Pt4Zn in I4/m, No. 87 | HSE06 | C33: 298.4 GPa | C44: 90.42 GPa | Hill-averaged Poisson ratio: 0.374 | longitudinal wave velocity of the polycrystalline aggregate: 4.105 km s⁻¹ | v_t (polycrystal): 1.844 km s⁻¹ | Debye temperature from elastic wave velocities: 251.4 K
CaSeTe3Zn3 in R3m, No. 160, +1.6% biaxial strain in the (0001) plane, other dimensions held | r2SCAN+D3(BJ)-ATM | average electronic part of the relative permittivity: 6.567 | long-wavelength refractive index n_∞ averaged over polarisation directions: 2.563